Computed values

Formula & System & Functional & Remark & Transition level above valence band of bixbyite In2O3 (+1/0) [eV] \\
\hline
V_O near the a-Al$_{2}$O$_{3}$/bixbyite-In$_{2}$O$_{3}$(001) interface & d = 5.1 Å from interface 2 into a-Al$_{2}$O$_{3}$, local coordination 3 × Al & HISS & one site in one model; one charge is only metastable; the same calculation in HSE06 missed its lab check & 4.44 \\